Computed values

[HSE06 ΔSCF on r²SCAN+rVV10 geometries] amorphous SiO2 after drying, with 1.4 free OH/nm² and exposed, strained Si centers, F atom (bonded to Si of the surface; F-surface Si 1.57 Å) of reacted NF3 (split into FNO (with O from the slab, with no bond to the surface) and 2 × F (on Si)), surface coverage 0.69 nm⁻² (remark: not checked against measurements; one small patch, and a learned potential made the glass; the surface is metastable, as it has a lower form; other products may be lower): core-level F 1s binding-energy shift (relative to F bonded to N in gaseous NF3) = -2.49 eV
[HSE06 ΔSCF on r²SCAN+rVV10 geometries] hydroxylated monoclinic HfO2 (-111) facet with 2.3 terminal OH and 2.3 μ-OH groups per nm², F atom (in F5Mo; bonded to Mo, and to Hf of the surface; one of 3 alike) of the adsorbed product of the step O-H* + MoF6 → O-MoF5* + HF, surface coverage 0.76 nm⁻² (remark: not checked against measurements; the product may have lower forms): core-level F 1s binding-energy shift (relative to F bonded to Mo in gaseous MoF6) = -3.28 eV